Calculated properties

strontium cadmium zinc arsenide SrCdZnAs2 (space group P3m1), neutral As-on-Cd antisite (As_Cd), 45-atom cell, μ_i = μ_i(pure element); SevenNet-l3i5 (machine-learned potential); formation enthalpy: 0.91 eV
Fe2S3 (iron sesquisulfide) (space group R-3c), (0001) surface plane, 4.6 Å thick film; DFT-PBEsol (remark: doubtful); nearest-neighbor distance averaged over all atoms: 2.119 angstrom; film thickness t from the outermost nuclear positions: 2.675 angstrom; shortest interatomic distance d_min: 1.907 angstrom
indium aluminum gallium selenide In6AlGaSe8 (space group P-42m); DFT-PBEsol (remark: doubtful: the cell and its end members may not have kept one structure); ΔH_mix relative to In3GaSe4 (I-42m) and In3AlSe4 (I-42m): 0.016 meV atom⁻¹
TiWCN (space group P3m1); DFT-PBE; unit-cell parameter a: 2.917 angstrom; unit-cell parameter c: 5.612 angstrom; mass density: 10.35 g/cm3; nearest-neighbor distance averaged over all atoms: 2.176 angstrom; average nearest-neighbor distance around W (CN = 6): 2.167 angstrom
2H-SiC (space group P63mc); HSEsol; calculated band-gap energy: 3.14 eV [observed: band gap 3.33 eV (2H)]
titanium aluminum iodide Ti5AlI2 (space group I4/mmm), atomically thin sheet, 2L; optB88-vdW; electronic density of states near the Fermi level (within about 0.2 eV): 1.029 states/eV per atom
cobalt nickel arsenide CoNiAs2 (space group P-3m1), (10-10) surface plane, 9.4 Å thick film; DFT-PBEsol (remark: doubtful: it includes the strain energy of another functional's geometry); surface energy: 1.11 J m⁻²
YSc2Al2N5 (space group C2/m), neutral Sc vacancy, 30-atom cell; DFT-PBE; avg. 1NN radial relaxation around the defect (+ outward, − inward): 0.142 angstrom; maximum displacement of a host atom from its unrelaxed position: 0.234 angstrom
ordered ZnSe0.5Te0.5 (space group P3m1), (11-20) surface plane, 8.2 Å thick film; DFT (LDA); ionisation energy: 5.67 eV
TiWAl6 intermetallic (space group C2/m), In-on-Al substitution (In_Al) (next to 8 Al, 2 Ti and 2 W), site fraction 1/18; BLYP (remark: doubtful: it includes the strain energy of another functional's geometry); substitution energy: 1.38 eV
sodium magnesium oxide Na6MgO4 (space group P63mc), F-on-O substitution (F_O) (6-fold site), site fraction 1/16; DFT-PBE; unit-cell parameter a: 7.760 angstrom; unit-cell parameter c: 5.941 angstrom; average nearest-neighbor distance at the doped site: 2.062 angstrom; atomic volume change ΔΩ/Ω_0: 2.534 %
Na2Li2TaNb3O12 (space group R3); r2SCAN+D3(BJ); calculated band-gap energy: 3.73 eV
HfSi (hafnium monosilicide) (space group P63/mmc), (10-10) surface plane, 9.6 Å thick film; PW91 (remark: doubtful); electronic density of states near the Fermi level (within about 0.2 eV): 0.304 states/eV per atom
In3GaSb3N (space group Pm); PET-OMat-S (machine-learned potential); formation enthalpy: 0.05 eV/atom
TiGeSi (space group Fdd2), (010) surface plane, 4.3 Å thick film; RPBE; calculated band-gap energy: 0.00 eV
ordered Ge0.25Si0.75 (space group R-3m), neutral Ge-site vacancy (V_Ge), 32-site supercell, μ_Si at the Si-rich limit; PET-OMat-S (machine-learned potential); formation enthalpy: 2.92 eV